First-principles data

## lead tin telluride Pb₃SnTe₄ (space group C2/m, monoclinic)
PBEsol results
remark: doubtful
electron band mass: 0.12 m_0

## Cu₂CrSbTe₄ (space group R-3m, rhombohedral), (1,1) superlattice
r2SCAN results
remark: doubtful: the gap is so narrow that the bands may be inverted
electron band mass: 0.44 m_0